crystal; symmetry; system; theory; remark; result
tetragonal ordered Ga₀.₄Al₀.₆P; I4̄m2, No. 119; -; DFT (PBE); -; cell volume per atom 20.9 Å³/atom
Ti2CSi; R-3m; +0.8% biaxial strain in the (0001) plane; DFT (PBEsol); -; theoretical bandgap 0.00 eV
rhombohedral CsRbClI; R3m, No. 160; constrained to the CsKClI lattice; SCAN; -; theoretical smallest valence-to-conduction band gap at the same k-point 4.402 eV
orthorhombic MnFeB₂; Pmc2₁, No. 26; -; MACE-MPA-0 (machine-learned potential); without LO-TO splitting; maximum zone-center phonon frequency (no LO-TO splitting) 658 cm⁻¹